Simulation summary

BaSr₂Te₃ [C2/c, monoclinic] by MACE-MPA-0 (machine-learned potential) => energy of formation -1.77 eV per atom
Pd₄Pt₄Si₃Ge [I4mm, tetragonal] by MACE-MPA-0 (machine-learned potential) => energy of formation -0.59 eV per atom
Mg₂SbPO₆ [Cmcm, orthorhombic] by MACE-MPA-0 (machine-learned potential) => energy of formation -2.49 eV per atom
Pb₇S₆Te [R3̄m, rhombohedral] by PET-MAD-S 1.6 (machine-learned potential) => energy of formation -0.67 eV per atom
CaZnGa₃ [I4̄m2, tetragonal] by r²SCAN => energy of formation -0.44 eV per atom
SrCu3 [R-3m] by vdW-DF-cx => energy of formation -0.04 eV per atom
LaCo4B4 [P42/n] by MS-PBEl (remark: doubtful: it includes the strain energy of another functional's geometry) => energy of formation -0.38 eV per atom
Co₂HfSiGe [Cmcm, orthorhombic] by r²SCAN => energy of formation -0.52 eV per atom
W3PN2 [R32] by WC (remark: doubtful: it includes the strain energy of another functional's geometry) => energy of formation -0.08 eV per atom
Ta₃Te₅Se [Cm, monoclinic] by rVV10 => energy of formation -0.35 eV per atom
K2HgGeSe4 [I-42m] by DFT-LDA (remark: doubtful: it includes the strain energy of another functional's geometry) => energy of formation -0.68 eV per atom
Sr₂Cu [I4/mmm, tetragonal] by r²SCAN => energy of formation 0.06 eV per atom
CsMnBr₃ [P6₃/mmc, hexagonal] by WC (remark: not the ground state) => energy of formation -1.53 eV per atom
AlSiP₃ [Pnma, orthorhombic] by GGA-PBEsol => energy of formation -0.34 eV per atom
Ag2Al2STe3 [C2] by MACE-MPA-0 (machine-learned potential) => energy of formation -0.46 eV per atom
CaY₂O₂ [I4/mmm, tetragonal] by r2SCAN+D3(BJ) => energy of formation -2.54 eV per atom
MgTi₂Sn [P4/mmm, tetragonal] by PET-MAD-S 1.6 (machine-learned potential) => energy of formation -0.19 eV per atom
Zr₂ScIr₆Co₃ [C2/m, monoclinic] by GGA-PBEsol => energy of formation -0.50 eV per atom
Mg₂CdZn₅O₈ [Pm, monoclinic] by GGA-PBEsol => energy of formation -1.71 eV per atom
V4Ni2P3 [Amm2] by GGA-PBEsol => energy of formation -0.86 eV per atom
half-Heusler HfPtPb [F4̄3m, cubic] by DFT-LDA (remark: doubtful: it includes the strain energy of another functional's geometry) => energy of formation -0.70 eV per atom
NaAuO₂ [Cmcm, orthorhombic] by DFT-LDA (remark: doubtful: it includes the strain energy of another functional's geometry) => energy of formation -0.98 eV per atom
Cd₃Y₃PtCu₂ [P6̄2m, hexagonal] by PET-OMat-S (machine-learned potential) => energy of formation -0.47 eV per atom
Ag₃Cu₇ [P4mm, tetragonal] by BEEF-vdW (remark: doubtful: it includes the strain energy of another functional's geometry) => energy of formation 0.09 eV per atom
Ba₄CaMg₃Ge₄ [Pm, monoclinic] by PET-OMAD-S (machine-learned potential) => energy of formation -0.54 eV per atom
InAl₃As₃Sb [P3m1, trigonal] by DFT-LDA (remark: doubtful: it includes the strain energy of another functional's geometry) => energy of formation -0.31 eV per atom
Ba₄Sr₃Ca₂ [C2/m, monoclinic] by vdW-DF3-opt2 (remark: doubtful: it includes the strain energy of another functional's geometry) => energy of formation 0.03 eV per atom
Ag₃Al₂GaS₆ [P31m, trigonal] by r²SCAN => energy of formation -0.73 eV per atom
Mg₅La₄Y [P4/mmm, tetragonal] by r²SCAN => energy of formation -0.12 eV per atom
MgAuP [P3m1, trigonal] by r²SCAN (remark: doubtful: it includes the strain energy of another functional's geometry) => energy of formation -0.44 eV per atom
HfTiZr₄Ga₄ [P4/m, tetragonal] by r²SCAN => energy of formation -0.61 eV per atom
GeBiSbTe₄ [Pm, monoclinic], two-dimensional crystal, 1-layer by MS1 (remark: doubtful: it includes the strain energy of another functional's geometry) => energy of formation -0.10 eV per atom